HSEsol predicts that the (001) face of Pb2 S3 Sn1 in Pmmn (t_film = 11.8 Å) has a calculated smallest direct gap of 1.390 eV.
DFT-LDA predicts that the (11-20) face of C1 Ge2 Si3 in P3m1 (t_film = 5.5 Å) has a density of states within about 0.2 eV of the Fermi level of 0.399 states/eV per atom.